DFT results

Calculations on a two-dimensional structure of NbW3S7Se in Cm, No. 8 (2 layers) with r2SCAN+D3(BJ) yield a ⟨d_NN⟩ of 2.418 angstrom, a vertical height h between the lowest and highest atoms of 9.448 angstrom and an average layer-to-layer distance of 6.142 angstrom.

Calculations on the (101) surface of FeIr3Ga2 in P4/mmm (5.7 Å film) with GGA-PBEsol yield a ⟨d_NN⟩ of 2.492 angstrom, a geometric slab thickness excluding atomic radii of 4.592 angstrom and a shortest interatomic distance of 2.462 angstrom.

Calculations on the (100) surface of SrCo2GeP in I4mm (3.8 Å film) with r²SCAN yield a ⟨d_NN⟩ of 2.362 angstrom, a geometric slab thickness excluding atomic radii of 4.174 angstrom and a shortest interatomic distance of 2.114 angstrom.

Calculations on a (110)-oriented surface of ordered Mg0.2Zn0.8Sc in P4/mmm, No. 123 (9.3 Å film) with r²SCAN yield a ⟨d_NN⟩ of 2.858 angstrom, a geometric slab thickness excluding atomic radii of 7.221 angstrom and a shortest interatomic distance of 2.802 angstrom.